DFT results

CoSi2 (space group Fm-3m), randomly placed Rh atoms on Co sites, 12.1 per 100 lattice sites, or 36% of the Co sites by DFT (PBEsol) → typical Rh–Rh nearest-neighbor distance 3.69 Å, typical d_NN(Rh→Co) 3.77 Å, typical d_NN(Rh→Si) 2.40 Å, typical Co–Co nearest-neighbor distance 3.74 Å, typical d_NN(Co→Si) 2.28 Å, typical Si–Si nearest-neighbor distance 2.58 Å